Cu2Ni [I4/mmm, tetragonal]; revPBE (remark: doubtful); density of electronic states g(E) within roughly 0.2 eV on either side of the Fermi level: 0.669 states/eV per atom
Sc3AlO6 [R3]; DFT-PBE; lowest q = 0 optical phonon frequency ν_opt (minus sign if imaginary): 206.6 cm-1; one-third of the trace of the high-frequency dielectric tensor: 4.503; polarization-averaged long-wavelength refractive index: 2.122; Δn (ne − no): -0.073
ordered PtNiSi0.5Ge1.5 [Pm, monoclinic]; DFT-PBEsol; volume: 14.4 Å3/atom
PbHfBa2O6 [P4/mmm, tetragonal]; SevenNet-0 (machine-learned potential); Hill-averaged shear modulus GH: 76.77 GPa; modulus of elasticity (Hill average): 190.9 GPa; c11: 243.0 GPa; c12: 63.12 GPa; c13: 64.17 GPa; c33: 246.8 GPa
VTiS2Te2 [P3m1, trigonal], on the lattice of MoVS2Te2; PBE+D3(BJ); total magnetic moment per atom: 0.07 Bohr magnetons per atom
SbFeCTe [Pmn21, orthorhombic]; DFT-HSE06; theoretical energy band gap: 0.00 eV
In8IrLa2 [P4/mmm, tetragonal], +3.6% biaxial strain in the (001) plane; optB88-vdW; density of electronic states g(E) within roughly 0.4 eV on either side of the Fermi level: 0.493 states/eV per atom; strain-induced change in total energy: 21.74 meV per atom; average in-plane stress (σxx + σyy)/2 (tensile > 0): 3.405 GPa
CdH2O2, 2D form; DFT-PBE; theoretical energy band gap: 2.27 eV
CdZnSe2 [R3m], +1.5% biaxial strain in the (0001) plane; PBE+D3(BJ) (remark: doubtful: it includes the strain energy of another functional's geometry); strain-induced change in total energy: 2.383 meV per atom
CuAl [P-6m2, hexagonal], +2% uniaxial strain along [1-100]; DFT-PBE; unit cell dimension a: 2.830 Å; cell parameter along the c axis: 4.064 Å; D_calc: 5.428 g/cm³; average nearest-neighbor distance: 2.593 Å; minimum first-shell coordination distance d_min of Al: 2.593 Å; first-shell Al bond distance (max.): 2.830 Å; vs expt.: unstrained CuAl (η, C2/m): density 5.31 g/cm³
AlGa2PAs2 [I-4m2, tetragonal], -2.4% biaxial strain in the (100) plane; HSE06@PBE; theoretical energy band gap: 1.63 eV
ScSbSTe2 [R3m]; optB88-vdW; lowest q = 0 optical phonon frequency ν_opt (minus sign if imaginary): 39.42 cm-1
TiNbCaSrO6 [F-43m, cubic]; MACE-MPA-0 (machine-learned potential); heat of formation: -3.07 eV per atom
SnNiCuAg [F-43m, cubic]; DFT-PBEsol; volume: 14.9 Å3/atom
BiSb [R3m]; DFT-PBEsol; volume: 32.2 Å3/atom
Cu3BaO4 [Cmmm, orthorhombic], +3% biaxial strain in the (001) plane; r2SCAN+D3(BJ); density of electronic states g(E) within roughly 0.2 eV on either side of the Fermi level: 0.399 states/eV per atom